First-principles data

Within PW6B95-D3(BJ)//ωB97X-D3(BJ), the gas-phase reaction H2O + cyclo[OSiH2OSiH2OSiH2OSiH2] → HOSiH2OSiH2OSiH2OSiH2OH (second reactant: a molecular model of a siloxane ring of four Si; surface modeled: silica) (remark: not checked against measurements) is found to have a Δ‡H at 298 K (singlet PES, referenced to separated reactants) of 103.7 kJ/mol.
the gas-phase reaction InH2(iBu) → InH3 + Me2C=CH2 was studied in ωB97M(2)//PBE0-D3(BJ) (remark: not checked against measurements), where its enthalpy of activation at 298 K (one step) equals 125.9 kJ/mol.
the gas-phase silylation MoO2(acac)2 + SiH4 → MoO2(SiH3)(acac) + Hacac (Hacac: acetylacetone (enol), acac: acetylacetonate) was studied in r²SCAN-D4//ωB97X-D3(BJ) (ωB97X-V for some structures) (remark: not checked against measurements), where its Δ‡H at 298 K (singlet PES, referenced to separated reactants) equals 184.4 kJ/mol.
Within PBE0-D3(BJ)//ωB97X-D3(BJ), the gas-phase reaction Ru(EtCp)2 + Si(OH)(NH2)3 → Ru(OSi(NH2)3)(EtCp) + EtCpH (second reactant: a molecular model of a silanol on nitride; surface modeled: silicon nitride; EtCpH: 1-ethylcyclopentadiene) (remark: not checked against measurements; the saddle lies below the separated products; another of the model's groups binds in the highest saddle, which may lie too low; part of the path wasn't followed, so the barrier may be higher) is found to have a Δ‡H at 298 K (singlet PES, referenced to separated reactants) of 154.9 kJ/mol.
Within ωB97M-V//ωB97X-D3(BJ), the gas-phase oxidative addition Ir(C2H4)Cp + CH3CH2I → Ir(C2H4)(C2H5)CpI (remark: this method missed its lab check on activation energies; backside and radical paths weren't searched) is found to have a Δ‡H at 298 K (singlet PES, referenced to separated reactants) of 13.4 kJ/mol.
Within PW6B95-D3(BJ)//ωB97X-D3(BJ), the gas-phase reaction CH3C(O)OH + Si(NH2)(OSiH3)3 → NH3 + Si(OSiH3)3(OC(O)(CH3)) (second reactant: a molecular model of an amino group on oxide; surface modeled: silicon oxynitride) (remark: not checked against measurements) is found to have a Δ‡H at 298 K (singlet PES, referenced to separated reactants) of -15.1 kJ/mol.
the gas-phase reaction Cu(hfac)(vtms) + H2 → CuH(vtms) + Hhfac (hfac: hexafluoroacetylacetonato, vtms: vinyltrimethylsilane) was studied in r²SCAN-D4//ωB97M-V (remark: not checked against measurements; the saddle lies below the separated products; oxidative addition wasn't searched), where its ΔH^‡ at 298 K for one step, referenced to isolated reactants equals 111.8 kJ/mol.
the gas-phase reaction Al(CH3CH(CH3)O)(CH3)2 + Si(NH2)4 → Al(NHSi(NH2)3)(CH3CH(CH3)O)(CH3) + CH4 (second reactant: a molecular model of an amino group; surface modeled: silicon nitride) was studied in PBE0-D3(BJ)//ωB97X-D3(BJ) (remark: not checked against measurements), where its Δ‡H at 298 K (singlet PES, referenced to separated reactants) equals -4.2 kJ/mol.
the gas-phase reaction W(NtBu)2(NMe2)2 + NH3 → W(NtBu)2(NH2)(NMe2) + HNMe2 was studied in ωB97M(2)//PBE0-D3(BJ) (remark: not checked against measurements; the barrier from the reactants' complex may be much higher), where its ΔH^‡ at 298 K for one step, referenced to isolated reactants equals 48.0 kJ/mol.
the gas-phase reaction WCl5 + HOSiH2OSiH2OH → W(OSiH2OSiH2OH)Cl4 + HCl (path: proton relay through the neighboring OH; second reactant: a molecular model of a pair of neighbouring silanols; surface modeled: silica) was studied in PBE0-D3(BJ)//ωB97X-D3(BJ) (remark: not checked against measurements; the direct proton transfer may be lower; strong spin-orbit coupling is left out), where its enthalpy of activation at 298 K (doublet pathway, from separated reactants) equals -42.9 kJ/mol.
Within ωB97M(2)//PBE0-D3(BJ), the gas-phase reaction SiHCl3 + H2O → SiCl3(OH) + H2 (remark: not checked against measurements; the barrier from the reactants' complex may be much higher) is found to have a ΔH^‡ at 298 K for one step, referenced to isolated reactants of 146.6 kJ/mol.
Within CCSD(T)//PBE0-D3(BJ), the gas-phase reaction SnMe(NMe2)3 + NH3 → Sn(NH2)(NMe2)3 + CH4 (remark: not checked against measurements; the barrier from the reactants' complex may be much higher) is found to have a ΔH^‡ at 298 K for one step, referenced to isolated reactants of 168.1 kJ/mol.
Within ωB97M-V//ωB97X-D3(BJ), the gas-phase protolysis MoO2Cl2 + CH3CH(CH3)OH → MoO2(CH3CH(CH3)O)Cl + HCl (remark: this method missed its lab check on activation energies) is found to have a Δ‡H at 298 K (singlet PES, referenced to separated reactants) of 17.9 kJ/mol.
MoOCl3 + H2 → MoH(OH)Cl3 (addition, gas phase) was studied in r²SCAN-D4//ωB97X-D3(BJ) (remark: not checked against measurements), where its enthalpy of activation at 298 K (doublet pathway, from separated reactants) equals 151.6 kJ/mol.
Within ωB97M-V//ωB97X-D3(BJ), the oxidative addition reaction PtCl2(CO) + NH3 → PtH(NH2)Cl2(CO) in the gas phase (remark: this method missed its lab check on activation energies) is found to have a Δ‡H at 298 K (singlet PES, referenced to separated reactants) of 45.3 kJ/mol.
Within ωB97M-V//PBE0-D3(BJ), the gas-phase reaction Cu(dmap)2 + HF → CuF(dmap) + Hdmap (dmap: 1-dimethylamino-2-propoxo) (remark: not checked against measurements; the saddle lies below the separated products; the reactants first form a complex; the barrier from the reactants' complex may be much higher) is found to have a ΔH^‡ at 298 K for one step, referenced to isolated reactants of -60.4 kJ/mol, a one-step free-energy barrier at T = 298 K and p = 1 bar, measured from the isolated reactants of -16 kJ/mol, a one-step free-energy barrier at T = 500 K and p = 1 bar, measured from the isolated reactants of 16 kJ/mol and a one-step free-energy barrier at T = 700 K and p = 1 bar, measured from the isolated reactants of 47 kJ/mol.
the gas-phase reaction GeMe3(vinyl) → GeHMe3 + C2H2 was studied in CCSD(T)//PBE0-D3(BJ) (remark: not checked against measurements), where its enthalpy of activation at 298 K (one step) equals 363.4 kJ/mol.
Within PBE0-D3(BJ)//ωB97X-D3(BJ), the gas-phase ligand exchange IrH(CO)4 + Al(CH3)3 → Ir(CH3)(CO)4 + AlH(CH3)2 (remark: not checked against measurements) is found to have a Δ‡H at 298 K (singlet PES, referenced to separated reactants) of 173.6 kJ/mol.
Within r²SCAN-D4//PBE0-D3(BJ), the gas-phase reaction BiH2(vinyl) → BiH + C2H4 (remark: not checked against measurements; the products need a change of spin) is found to have an enthalpy of activation at 298 K (one step) of 101.6 kJ/mol.
Within ωB97M-V//PBE0-D3(BJ), the gas-phase reaction Ir(dmap)3 + H2O → Ir(OH)(dmap)2 + Hdmap (dmap: 1-dimethylamino-2-propoxo) (remark: not checked against measurements; the saddle lies below the separated products; the barrier from the reactants' complex may be much higher) is found to have a ΔH^‡ at 298 K for one step, referenced to isolated reactants of 6.0 kJ/mol, a one-step free-energy barrier at T = 298 K and p = 1 bar, measured from the isolated reactants of 45 kJ/mol, a one-step free-energy barrier at T = 500 K and p = 1 bar, measured from the isolated reactants of 75 kJ/mol and a one-step free-energy barrier at T = 700 K and p = 1 bar, measured from the isolated reactants of 106 kJ/mol.
Within ωB97M-V//PBE0-D3(BJ), the gas-phase reaction GeH3(vinyl) → GeH2 + C2H4 (remark: not checked against measurements) is found to have an enthalpy of activation at 298 K (one step) of 239.0 kJ/mol, a G_TS − G_reactants at 298 K and 1 bar, single step of 238 kJ/mol, a G_TS − G_reactants at 500 K and 1 bar, single step of 236 kJ/mol and a G_TS − G_reactants at 700 K and 1 bar, single step of 236 kJ/mol.
Within CCSD(T)//PBE0-D3(BJ), the gas-phase reaction Hf(nBu)(NMe2)3 → HfH(NMe2)3 + C4H8 (C4H8: 1-butene) (remark: not checked against measurements) is found to have an enthalpy of activation at 298 K (one step) of 132.9 kJ/mol.
the gas-phase abstraction RhCl3 + SiH3 → RhCl2 + SiH3Cl was studied in PW6B95-D3(BJ)//ωB97X-D3(BJ) (remark: the same calculation in ωB97M-V missed its lab check on activation energies; a ground state's spin is unsure), where its enthalpy of activation at 298 K (doublet pathway, from separated reactants) equals -240.2 kJ/mol.
the insertion reaction SiH(CH3)3 + SiH2 → CH3SiH2SiH(CH3)CH3 in the gas phase was studied in CCSD(T)//ωB97X-D3(BJ) (remark: the same calculation in ωB97M-V missed its lab check on activation energies), where its Δ‡H at 298 K (singlet PES, referenced to separated reactants) equals 47.0 kJ/mol.
the gas-phase reaction Si(CH3)2(N(CH3)2)2 + cyclo[NHSiH2NHSiH2] → Si(CH3)2(N(CH3)2)(cyclo[NSiH2NHSiH2]) + HN(CH3)2 (second reactant: a molecular model of a silazane ring of two Si; surface modeled: silicon nitride) was studied in PW6B95-D3(BJ)//ωB97X-D3(BJ) (remark: not checked against measurements; a structure keeps a stray imaginary mode), where its Δ‡H at 298 K (singlet PES, referenced to separated reactants) equals 109.6 kJ/mol.
the reaction MoO2F2(g) + SiH2Cl2(g) → MoO2(SiHCl2)F(g) + HF(g) was studied in r²SCAN-D4//ωB97X-D3(BJ) (remark: not checked against measurements), where its Δ‡H at 298 K (singlet PES, referenced to separated reactants) equals 160.6 kJ/mol.
Within CCSD(T)//PBE0-D3(BJ), the gas-phase reaction HfEt4 → HfHEt3 + C2H4 (remark: not checked against measurements; the saddle lies below the separated products) is found to have an enthalpy of activation at 298 K (one step) of 105.8 kJ/mol.
the gas-phase reaction ZnMe(NMe2) → ZnHMe + MeN=CH2 was studied in PBE0-D3(BJ) (remark: not checked against measurements), where its enthalpy of activation at 298 K (one step) equals 172.9 kJ/mol and its one-step entropy change on activation at 298 K and 1 bar equals 2 J/(mol K).
Within r²SCAN-D4//ωB97X-D3(BJ), the gas-phase conversion of Co(CH2CHCH2)(CO)3 to Co(NH2NH)(CO)3 via protonolysis by N2H4 with release of CH3CHCH2 (remark: the same calculation in ωB97M-V missed its lab check on activation energies) is found to have a Δ‡H at 298 K (singlet PES, referenced to separated reactants) of 71.7 kJ/mol.
the gas-phase reaction WO2Br2 + NH3 → WO2Br(NH2) + HBr was studied in r²SCAN-D4//PBE0-D3(BJ) (remark: not checked against measurements; the barrier from the reactants' complex may be much higher), where its ΔH^‡ at 298 K for one step, referenced to isolated reactants equals 53.8 kJ/mol.
Within PW6B95-D3(BJ)//ωB97X-D3(BJ), MoO2I2 + HCl → MoO(OH)ClI2 (addition, gas phase) (remark: not checked against measurements; part of the path wasn't followed, so the barrier may be higher) is found to have a Δ‡H at 298 K (singlet PES, referenced to separated reactants) of 51.0 kJ/mol.
Within r²SCAN-D4//PBE0-D3(BJ), the gas-phase reaction MoMe6 + H2O → MoMe5(OH) + CH4 (remark: not checked against measurements; the barrier from the reactants' complex may be much higher) is found to have a ΔH^‡ at 298 K for one step, referenced to isolated reactants of 37.7 kJ/mol.